First-principles data

crystal; system; method; remark; Bader charge of the attacked S [e]; Bader charge of the leaving S [e]; Bader charge of the molecule's Br [e]; Bader charge of the transferred H [e]
amorphous-phase GeS2; reaction S-S + HBr → S-Br + H-S of one molecule with one S-S bond, at one 2.06 Å bond picked as typical, with the attacked S bonded to 1 S and 1 Ge, and the leaving S to 1 S and 1 Ge at an angle of 102° to the bond, at the transition state; r2SCAN+rVV10; "a learned potential made the glass; the highest of 2 saddles; a higher saddle may lie on the way"; -0.20; 0.00; -0.63; 0.10